First-principles data

Compound, System, Functional, Remark, Core-electron binding energy shift ΔCEBE of Zn 2p from the Zn mean in the defect-free film [eV]
amorphous-phase InGaZnO4, "Zn atom (neighbours O at 1.91, 1.98 and 2.01 Å; H at 1.74 Å; nearest metal Ga at 2.91 Å; 1.74 Å from the defect) at an O vacancy holding two H (charge +2; as one H on metal and a hydroxyl; the missing O was bonded to 2 In, 1 Ga and 1 Zn; nearest metals In at 2.0 Å, Zn at 2.1 Å, Ga at 2.3 Å, In at 2.8 Å and Zn at 3.2 Å)", HSE06 ΔSCF on r²SCAN geometries, "not checked against measurements; a learned potential made the glass; without the cell's charged background, about 0.2 eV higher per unit of positive charge", 0.44